First-principles data

Calculations on the reaction N-H* + Mo(NtBu)2(NMe2)2 → N-Mo(NtBu)2(NMe2)* + HNMe2 (Mo(NtBu)2(NMe2)2 = bis(tert-butylimido)bis(dimethylamido)molybdenum) at a full inhibitor layer of acetylacetone (enol) (bound by Hacac + NH2* → C5H7O2* + NH3; 3.4 per nm²), less one molecule per cell, on amorphous Si3N4 surface with 4.3 NH2 nm⁻² and 4.3 NH nm⁻² (simulation cell cross-section 1.16 nm²) with HSE06-D3(BJ)//r2SCAN+rVV10 (remark: not checked against measurements; crowded by its periodic images; from a constrained structure, not a true saddle; its edge-sharing tetrahedra may be unusually reactive; one patch of a glass that a learned potential made; the slab has a lower form) yield an activation barrier (from the adsorbed state) of 3.49 eV.
With HSE06 (partly with r2SCAN force constants) + T-matrix and Boltzmann transport, we obtain for an oxygen substitutional (OC) in cubic diamond (C) (charge state +1, 1 unpaired electron, free-carrier scattering neglected) (remark: the same calculation in r2SCAN missed its lab check on dopants that give free carriers; leaves out scattering by the defect's spin or reorientation; from a small supercell, whose images affect the defect strongly) a threshold defect concentration (lowering the lattice thermal conductivity at 300 K by 10%) of 3e+18 cm⁻³ and a threshold defect concentration (lowering the lattice thermal conductivity at 300 K by 50%) of 4.6e+19 cm⁻³.
Calculations on a silicon-site vacancy (VSi) in 3C-SiC (3C polytype, charge -1, spin 3/2, about Td symmetry, nucleus: Si with 4 C at 1.88 to 1.89 Å, 4.73 Å from the atom with the most spin, mean of 12 alike) with HSE06 (remark: the isotropic part lacks core polarization) yield an isotropic ²⁹Si hyperfine coupling a of 0.61 MHz and an axial ²⁹Si hyperfine coupling b (A∥ = a + 2b) of -0.06 MHz.
Calculations on one Ru atom on a substrate-free 1T-PtS2 single layer with an isolated S vacancy in the upper atomic plane of S with r2SCAN+rVV10 (remark: this method missed its lab check) yield a binding energy (at its deepest site, against the free atom, positive if bound) of 4.96 eV, an energy relative to the free atom (at the transition state for passing through) of -2.64 eV, an energy relative to bulk Ru (at its deepest site) of 1.71 eV, an energy relative to bulk Ru (at the transition state for passing through) of 4.03 eV, an energy relative to an adatom on the pristine sheet (at its deepest site) of -1.76 eV and an energy relative to an adatom on the pristine sheet (at the transition state for passing through) of 0.56 eV.
Calculations on the gas-phase dissociation PMe2 → PMe + CH3 with ωB97M-V//ωB97X-D3(BJ) (remark: not checked against measurements) yield a bond dissociation energy at 0 K of 2.95 eV.
With RPBE ΔSCF on r2SCAN+rVV10 geometries, we obtain for a surface Ru atom (bonded to 6 Al and 4 Ru, and to C of the adsorbate; 0.1 Å above the adsorbate-free surface's top heavy atom; one of 2 alike) beside reacted HfCp(NMe2)3 (split into C11H22HfN3 (on Al and Ru) and H (on Ru)) on pristine RuAl (110) facet (coverage 1.00 × 10¹⁴ cm⁻²) (remark: its lab check passed, but had no case like this; its calibration, in a metal, may not carry over; other products may be lower) a core-level Ru 3d5/2 binding energy (from the Fermi level, calibrated to one measured line) of 278.63 eV.
With PBE0-D3(BJ) on r2SCAN+rVV10 geometries, we obtain for one H2 molecule in Si2N2O with an amorphous structure (passing through the bottleneck of one cell (ring of 5 Si and 5 N), centred 2.09 Å from the nearest atom of the undeformed glass, tightest contact H to O at 2.21 Å) (remark: not checked against measurements; a learned potential made the glass) a barrier to permeation (highest point of the easiest path through the glass, relative to the free gas) of 1.04 eV and a barrier to diffusion (highest point of the easiest path through the glass, relative to the lowest site) of 1.08 eV.
Calculations on the reaction Ir(EtCp)(chd)* → Ir(chd)* + (EtCp)* on Ir(111) precovered with 1.2 (EtCp) per nm² (1.61 nm² cell, chd: 1,3-cyclohexadiene) with harmonic transition-state theory on r2SCAN+rVV10//rev-vdW-DF2 (remark: the same calculation in rev-vdW-DF2 missed its lab check on clean surfaces' barriers; any barrier to entering the layer is left out; DFT didn't follow the whole path; the saddle is mainly another motion than the bond's breaking; may be too fast, as any rise to the separated fragments isn't counted) yield a log10 of the reaction probability per collision from the gas (300 °C, if the layer doesn't block it) of -0.1.
Calculations on the binding of F⁻ to [YF5(H2O)]²⁻ in water to give [YF6]³⁻ and H2O with PBE0-D3(BJ)/SMD//B3LYP-D4 with no outer waters (remark: the same calculation in ωB97M-V/SMD missed its lab check; the method's mean absolute error on like measurements is 8.8 log units) yield a log10 of the binding constant at 25 °C of 7.4.
With transition-state theory on HSE06-D3(BJ)//r2SCAN+rVV10, we obtain for the reaction O-H* + HfCp(NMe2)3 → O-Hf(C5H5)(NMe2)2* + HNMe2 (HfCp(NMe2)3 = (cyclopentadienyl)tris(dimethylamido)hafnium) at a full inhibitor layer of bis(dimethylamino)dimethylsilane (bound by SiMe2(NMe2)2 + H* → SiC4H12N* + C2H7N; 2.1 per nm²), less one molecule per cell, on amorphous SiO2 with 4.1 OH per nm² (1.45 nm² cell, gas at 10 Pa) (remark: not checked against measurements; one patch of a glass that a learned potential made; the reference layer relaxed to a lower form; the slab has a lower form; with estimated vibrations) a log10 of the net rate per site in s⁻¹, ignoring competing reactions (150 °C) of 4.1, a log10 of the net rate per site in s⁻¹, ignoring competing reactions (250 °C) of 3.9 and a log10 of the net rate per site in s⁻¹, ignoring competing reactions (350 °C) of 3.2.
With r2SCAN, we obtain for O solute at the CSL-matched Mo(110)‖Ru(0001) interface (area per solute 1.05 nm², surface cell ratio 15:16, relative rotation 24.7°, residual Ru strain 3% / 0.9%) (remark: this method missed its lab check; an idealized interface, with no sites tried inside the Ru) a Rice-Wang change in the work of separation per solute atom (negative if embrittling) (solute on the Mo fracture surface) of -3.06 eV and a change in the work of separation per area (solute on the Mo fracture surface) of -0.47 J/m².
Calculations on MoF6 adsorbed on Si0.5Ge0.5(100)-(2×1), with one Cl on each dimer atom (coverage 0.82 per nm², intact) with rev-vdW-DF2//r2SCAN+rVV10 (remark: not checked against measurements; the gap nearly closes, so it's sensitive to the cell and method; one random arrangement of the alloy) yield an adsorption energy (negative if bound) of -0.19 eV.
Calculations on interstitial Si in diamond cubic Si in Fd-3m (charge -1, spin 1/2, about C2v symmetry, nucleus: Si with 4 Si at 2.35 to 2.36 Å, 5.99 Å from the atom with the most spin, mean of 4 alike) with HSE06 (remark: probably depends on the cell's size; sensitive to the k-mesh; the isotropic part lacks core polarization) yield an isotropic ²⁹Si hyperfine coupling a of -7.89 MHz and an axial ²⁹Si hyperfine coupling b (A∥ = a + 2b) of 0.09 MHz.
Calculations on Re3N in P-6m2 (r²SCAN geometry) with PBEsol yield a ballistic conductance per area (across the (0001) plane) of 0.995 ×10¹⁵ S/m², a ballistic conductance per area (across the (10-10) plane) of 0.732 ×10¹⁵ S/m², a ballistic conductance per area (across the (11-20) plane) of 0.742 ×10¹⁵ S/m² and a ballistic conductance per area (across the (10-11) plane) of 0.823 ×10¹⁵ S/m².
Calculations on (Sb, N) co-doped rutile TiO2 with 1 Sb replacing Ti and 1 N replacing O in 8 formula units (lowest-energy configuration found, zero stress, space group Imm2, ideal rutile axes a ≤ b) with PBEsol (remark: the same calculation in r2SCAN+rVV10 missed its lab check; functionals disagree on how polar it is; the cell is polar, so this may be a frozen ferroelectric's response; undoped rutile TiO2 comes out much too soft) yield a soft-mode frequency along a of 64 cm-1, a soft-mode frequency along b of 64 cm-1, a soft-mode frequency along c of 73 cm-1, a soft-mode share of the ionic permittivity along a of 0.11, a soft-mode share of the ionic permittivity along b of 0.11 and a soft-mode share of the ionic permittivity along c of 0.71.
Calculations on the reaction Al(CH3)I* → Al(CH3)* + I* on Mo(321) with harmonic transition-state theory on r2SCAN+rVV10//rev-vdW-DF2 (remark: the same calculation in rev-vdW-DF2 missed its lab check on barriers; no saddle, as the path falls straight to the products; a reactant or product has no intact minimum) yield a log10 of the backward rate constant in s⁻¹ (300 °C, per site at unit coverages) of 11.0.